Calculated properties

At the r2SCANh level, RbBi3O4Br2 [Amm2] shows a theoretical band gap of 3.4 eV.